Computed values

formula, space group, case, functional, remark, result
zinc-blende InP, F-43m, "Be on In's site next to a vacancy of P, charge 0, atom: In with 3 P at 2.60 to 2.66 Å and 1 In at 3.17 Å, 2.1 Å from the defect", r2SCAN ΔSCF, "such values missed their lab check, which had only other elements; one k-point can split like atoms by about 0.3 eV", In 3d core-level shift (CLS) referenced to the ideal bulk crystal -0.07 eV; initial-state contribution to the In 3d core-level shift relative to the perfect crystal 0.10 eV; core-hole screening component of the indium 3d XPS chemical shift vs. the defect-free crystal -0.17 eV
amorphous In-Zn mixed oxide with a molar In-to-Zn ratio of 2:1, -, "In atom (neighbours O at 2.07, 2.08, 2.09 and 2.13 Å; nearest metal Zn at 3.22 Å; 2.43 Å from the defect) at an O vacancy (charge +2; the missing O was bonded to 3 In; nearest metals In at 2.4 Å, In at 2.5 Å, Zn at 2.8 Å, In at 3.2 Å and In at 3.4 Å)", r2SCAN ΔSCF, "not checked against measurements; a learned potential made the glass; without the cell's charged background, about 0.2 eV higher per unit of positive charge", In 3d binding energy relative to the average for indium in the defect-free film 0.43 eV
"In-Ga-Zn oxide (amorphous, 5:1:3 metal atomic ratio)", -, nearest metal to an H on metal at an O vacancy holding two H (charge +2), r2SCAN ΔSCF, "not checked against measurements; a learned potential made the glass; without the cell's charged background, about 0.2 eV higher per unit of positive charge; some sites include a lasting rearrangement of the glass", "average In 3d chemical shift at 5 indium sites from the mean indium binding energy in the defect-free film 0.28 eV; lowest In 3d binding energy shift among 5 In sites with respect to the In average in the defect-free film 0.01 eV; E_b(In 3d, highest of 5 In sites) − E_b(In 3d, defect-free film mean) 0.72 eV"